First-principles data

Q: What does HSE06-D3(BJ)//r2SCAN+rVV10 give for the reaction HfCl4 → HfCl3* + Cl* at a full inhibitor layer of 3-hexyne (bound by hexyne + H* → C6H11*; 2.5 per nm²) on amorphous HfO₂ with 6.7 OH/nm² (supercell area of 1.19 nm²) (remark: not checked against measurements; includes a rearrangement of the surface; one patch of a glass that a learned potential made)?
A: The reaction energy with the products still adsorbed, referenced to the separated reactants is -1.35 eV.

Task: estimate the optB88-vdW//rev-vdW-DF2 result for the reaction CNC(CH3)NC* → CNC(CH2)NC* + H* on Co/Si-terminated CoSi(100) (remark: not checked against measurements).
Answer: energy change of the surface reaction, each species adsorbed on its own 0.21 eV

Task: estimate the r2SCAN+rVV10//rev-vdW-DF2 result for the reaction RuCl2* + H* → RuCl* + HCl* on Ru/Si-terminated CsCl-type RuSi(110) (remark: this method puts whole depositions too far uphill).
Answer: energy change of the surface reaction, each species adsorbed on its own 1.40 eV

Q: What does rev-vdW-DF2 give for the elementary step CH₃CH* + * → CH₃C* + H* on Al₃Ti(110) with Al termination (remark: not checked against measurements)?
A: The energy change of the surface reaction, each species adsorbed on its own is 0.18 eV.

Q: What does rev-vdW-DF2 give for the reaction SiClF2* → SiF2* + Cl* on Si-terminated hexagonal MoSi2(10-11) (remark: not checked against measurements)?
A: The energy change of the surface reaction, each species adsorbed on its own is -0.55 eV.

Q: What does rev-vdW-DF2//r2SCAN+rVV10 give for the reaction [CH2O]* + Mo(PhEt)2 → [CH2O]Mo(PhEt)* + PhEt (Mo(PhEt)2 = bis(ethylbenzene)molybdenum) at a full inhibitor layer of trimethoxy(propyl)silane (bound by Si(nPr)(OMe)3 → SiC5H13O2* + CH2O* + ½ H2; 2.0 per nm²) on pristine W(110) (supercell area of 1.48 nm²) (remark: not checked against measurements)?
A: The reaction energy to the fully separated products, referenced to the separated reactants is 1.42 eV.

Q: What does rev-vdW-DF2//r2SCAN+rVV10 give for the reaction OH* + AcOH → OAc* + H2O (AcOH = acetic acid) on OH-terminated disordered RuO₂ layer on Ru(0001) at 3.8 OH/nm², modelling native ruthenium oxide (supercell area of 1.57 nm²) (remark: not checked against measurements; its electronic state is in doubt; one patch of a glass that a learned potential made; the path is probably at a poor site)?
A: The reaction energy with the products still adsorbed, referenced to the separated reactants is -0.99 eV, the reaction energy to the fully separated products, referenced to the separated reactants is -0.25 eV and the desorption energy of the gaseous by-product is 0.75 eV.

Task: estimate the r2SCAN+rVV10//rev-vdW-DF2 result for the reaction Rh(acac)3* + H* → Rh(acac)2* + Hacac* on Rh(111) (Hacac: acetylacetone (enol), acac: acetylacetonate) (remark: this method puts whole depositions too far uphill; the slab's lower magnetic state isn't used).
Answer: energy change of the surface reaction, each species adsorbed on its own -1.36 eV

Q: What does rev-vdW-DF2 give for the CH₃N(CH₃)CH₂CHCH₂* fragmentation step giving N(CH₃)₂* + CH₂CHCH₂* on a θ-CuAl₂(001) slab terminated by Al (remark: not checked against measurements)?
A: The energy change of the surface reaction, each species adsorbed on its own is -0.50 eV.

Q: What does rev-vdW-DF2 give for the surface reaction cyclo[C(C(C)(CH₃))CHCC(CH₂)CHCH](a) → cyclo[C(C(C)(CH₃))CCC(CH₂)CHCH](a) + H(a) on the Ru(0001) facet (remark: not checked against measurements)?
A: The energy change of the surface reaction, each species adsorbed on its own is 0.30 eV.

Task: estimate the optB88-vdW//rev-vdW-DF2 result for decomposition of adsorbed CHCHCCHCHC to adsorbed CCHCHC and adsorbed C₂H₂ on the Co(0001) surface (remark: not checked against measurements).
Answer: energy change of the surface reaction, each species adsorbed on its own -0.21 eV

Q: What does rev-vdW-DF2//r2SCAN+rVV10 give for the reaction O-H* + InMe3 → O-InMe2* + CH4 (InMe3 = trimethylindium) on amorphous SiO₂ with 4.1 OH/nm² (supercell area of 1.45 nm²) (remark: not checked against measurements; one patch of a glass that a learned potential made; the slab has a lower form)?
A: The reaction energy with the products still adsorbed, referenced to the separated reactants is -1.94 eV, the reaction energy to the fully separated products, referenced to the separated reactants is -1.82 eV and the desorption energy of the gaseous by-product is 0.12 eV.

Q: What does rev-vdW-DF2//r2SCAN+rVV10 give for the reaction H* + H* → H2(g) (recombinative desorption) at the two atoms of one dimer (C-H and C-H) on H-covered diamond(001)-2×1 (surface supercell of 1.01 nm²) (remark: not checked against measurements)?
A: The ΔE to the non-interacting products (reaction energy) is 3.57 eV, the reaction energy to the adsorbed products, before desorption is 3.51 eV and the desorption energy of the gaseous product is 0.06 eV.

Q: What does optB88-vdW//rev-vdW-DF2 give for decomposition of adsorbed MoO(CH₃)Cl₂ to adsorbed MoOCl₂ and adsorbed CH₃ on the Mo(110) surface (remark: this method puts whole depositions too far uphill; a bond is so stretched that an adsorbate may be little more than its pieces)?
A: The energy change of the surface reaction, each species adsorbed on its own is -0.39 eV.

Q: What does r2SCAN+rVV10 give for the reaction Hf(NMe2)4 → C8H23HfN4* + H* (by C-H scission; Hf(NMe2)4 = tetrakis(dimethylamido)hafnium) at a full inhibitor layer of trimethoxy(propyl)silane (bound by Si(nPr)(OMe)3 → SiC5H13O2* + CH3O*; 1.3 per nm²) on bare C54-TiSi2(001) (1.57 nm² cell) (remark: not checked against measurements; the slab has a lower form)?
A: The reaction energy with the products still adsorbed, referenced to the separated reactants is -0.01 eV.

Task: estimate the r2SCAN+rVV10 result for the reaction [C6H6N]* + MoO2Br2 → Br* + [C6H6N]MoO2Br at a full inhibitor layer of aniline (bound by aniline + OH* → C6H6N* + H2O; 4.5 per nm²) on amorphous Al₂O₃ with 7.2 OH/nm² (supercell area of 1.11 nm²) (remark: not checked against measurements; one patch of a glass that a learned potential made; the slab has a lower form).
Answer: reaction energy to the fully separated products, referenced to the separated reactants 0.43 eV